Computed values

a-InGaZnO4 at a low density of 4.75 g/cm³, O atom (bonded to 2 In, 1 Ga and 1 Zn; 2.84 Å from the defect) at an O vacancy holding two H (charge 0; as two H on metals; the missing O was bonded to 1 In and 3 Zn; nearest metals Zn at 1.9 Å, In at 2.0 Å, Zn at 2.1 Å, Zn at 2.9 Å and Zn at 3.1 Å)
functional: LAK on r2SCAN geometries
remark: such values missed their lab check; a learned potential made the glass
nuclear quadrupole coupling constant C_Q of ¹⁷O: 3.22 MHz